First-principles data

With LC-ωPBE + transition-state theory with a kT/h prefactor, we obtain for a Ga dangling-bond centre with two As and one O neighbours near the interface of Al2O3 and cation-terminated In0.5Ga0.5As(001) (0.5 Å into the In0.5Ga0.5As from interface 2, the lower cation-terminated (001) face of In0.5Ga0.5As against Al2O3, total charge 0, reaction: among the atoms of Ga• + HF, a step that breaks In-As, In-F, Al-O and O-H and forms Ga-F, In-H and Al-F) (remark: one path at one site in one model; a more direct path may be much lower; the products have a lower arrangement; not checked against measurements) a log10(k_rev/s⁻¹) with zero-point energy correction at 125 °C of 8.0 and a log10(k_rev/s⁻¹) with zero-point energy correction at 400 °C of 10.2.
With r2SCAN+rVV10 + transition-state theory with a kT/h prefactor, we obtain for an N dangling bond (backed by three Ga) near the interface of SiO2 on GaN(1-100) (0.8 Å into the GaN from interface 1, total charge 0, reaction: N• + H2 → N-H + H) (remark: one path at one site in one model; the products have a lower arrangement; not checked against measurements) a log10(k_rev/s⁻¹) with zero-point energy correction at 125 °C of 8.0 and a log10(k_rev/s⁻¹) with zero-point energy correction at 400 °C of 10.3.
With HISS + transition-state theory with a kT/h prefactor, we obtain for a Ge dangling bond (backed by three Ge) near the interface of HfO2 on Ge(001) (0.7 Å into the Ge from interface 2, the lower (001) face of Ge against HfO2, total charge 0, reaction: Ge• + H2 → Ge-H + H) (remark: one path at one site in one model; the released atom ends up bonded, not free; an end point may not be fully relaxed; may include a change elsewhere in the stack; more than one step, with one saddle converged; not checked against measurements) a log10(k_rev/s⁻¹) with zero-point energy correction at 125 °C of 6.3 and a log10(k_rev/s⁻¹) with zero-point energy correction at 400 °C of 9.2.
With r2SCAN + transition-state theory with a kT/h prefactor, we obtain for an O vacancy near the interface of amorphous HfO2 on amorphous InGaZnO4 (0.5 Å into the amorphous InGaZnO4 from interface 2, total charge +2, reaction: H in the O vacancy + H on a nearby anion → the vacancy + H2) (remark: one path at one site in one model; not checked against measurements) a log10(k_rev/s⁻¹) with zero-point energy correction at 125 °C of 10.4 and a log10(k_rev/s⁻¹) with zero-point energy correction at 400 °C of 11.7.